1. tetragonal ScRh3B (I4mm, no. 107), spin-unpolarized: DFT-r2SCAN formation enthalpy -0.7 eV per atom
2. rhombohedral Hf2CN (R-3m, no. 166): DFT-r2SCAN volume per atom 12 Å^3/atom
3. monoclinic lanthanum beryllate (C2/c, no. 15): DFT-r2SCAN compression modulus 153 GPa
4. Cs2CaCrF6 (P4/mmm): r2SCAN+U magnetic moment per atom 0.0 μ_B/atom
5. tetragonal PdPtI4 (P42/m, no. 84): DFT-HSE06 theoretical min. direct gap 1.53 eV
6. tetragonal SrP2N4 (I-4, no. 82): DFT-r2SCAN mass density 3.77 g/cc, cohesive energy 4.92 eV per atom
7. spinel cobalt orthotitanate (Fd-3m, no. 227): r2SCAN+U+rVV10 volume per atom 11 Å^3/atom
8. rhombohedral AuVS2 (R-3m, no. 166): DFT-r2SCAN shear modulus G 31 GPa, modulus of elasticity in tension 81 GPa
9. tetragonal KCuF4 (I4/mcm, no. 140): DFT-HSE06 theoretical energy gap 3.4 eV
10. monoclinic RbAu2Br6Cl (Cc, no. 9), spin-unpolarized: r2SCAN+rVV10 volume per atom 31 Å^3/atom
11. monoclinic Li10Mn2O7 (C2, no. 5): DFT-PBE mass density 2.67 g/cc, cohesive energy 4.12 eV per atom
12. TmRu3B2 (P6/mmm): DFT-r2SCAN mass density 10.59 g/cc, ΔE vs. competing phases 22 meV atom⁻¹, Fermi-level density of states 0.60 per eV per atom
13. trigonal NaTlPdF6 (P-31c, no. 163): DFT-r2SCAN mass density 5.82 g/cc, ΔE vs. competing phases 26 meV atom⁻¹, cohesive energy 3.42 eV per atom
14. FePdOCl3 (C2/m): r2SCAN+U+rVV10 mass density 3.94 g/cc, ΔE vs. competing phases 78 meV atom⁻¹
15. tetragonal Na2FeCuAs2 (P-4m2, no. 115): DFT-r2SCAN mass density 4.64 g/cc, cohesive energy 3.16 eV per atom
16. 1T-vanadium ditelluride, double counting: fixed, kelvin: 600: PBEsol+DMFT at 600 K with a fixed double counting, paramagnetic PM-state E_gap (DMFT) 0.0 eV, DMFT mass enhancement 1.8, linear specific-heat coefficient γ (DMFT, per f.u.) 13.1 mJ/(mol K²), largest long-lived local moment along one axis in paramagnetic DMFT 0.8 μB, largest instantaneous local magnetic moment along one axis from DMFT 2.08 μB
17. cubic VCoGa8 (Pm-3m, no. 221): DFT-r2SCAN mass density 6.37 g/cc, ΔE vs. competing phases -9 meV atom⁻¹, cohesive energy 3.39 eV per atom, Fermi-level density of states 0.22 per eV per atom
18. tetragonal Tl4BaSBr4 (I4/mmm, no. 139): DFT-r2SCAN ΔE vs. competing phases 42 meV atom⁻¹
19. monoclinic lithium vanadium pyrophosphate (P21, no. 4): r2SCAN+U magnetic moment per atom 0.2 μ_B/atom
20. rhombohedral GeAsTe (R-3m, no. 166): r2SCANh mass density 5.77 g/cc
21. monoclinic YOs2O6 (P21/m, no. 11): DFT-r2SCAN volume per atom 12 Å^3/atom
22. SrMn3O4 (I-42m): DFT-r2SCAN mass density 4.88 g/cc, ΔE vs. competing phases 77 meV atom⁻¹, cohesive energy 4.97 eV per atom
23. Rh2CuSi (Fm-3m): the RPA on formation and cohesion (on PBEsol's orbitals) E_f (RPA) -0.55 eV per atom, cohesive energy in the random-phase approximation 5.14 eV per atom
24. trigonal RbY2AsS2 (P-3m1, no. 164): r2SCAN+rVV10 magnetic moment per atom 0.0 μ_B/atom